1. rock-salt magnesia, N substituting for O (NO), charge +2, spin 1/2, about C2v symmetry, nucleus: Mg with 5 O at 1.93 to 2.16 Å and 1 N at 1.98 Å, 1.98 Å from the atom with the most spin, mean of 2 alike: DD-PBE0 on HSE06 geometries (remark: this charge is never the stable one) e²qQ/h for ²⁵Mg 10.8 MHz, Voronoi atomic spin population ρ -0.003 electrons